compound  system  theory  result
gaseous NEtMe2⁺  doublet, cation of: ethyldimethylamine  ωB97X-D3(BJ)  zero-point energy 4.047 eV
gaseous NbF4  name: niobium tetrafluoride  ωB97X-D3(BJ)  zero-point energy 0.225 eV; lowest harmonic wavenumber 148 cm-1; highest harmonic wavenumber 714 cm-1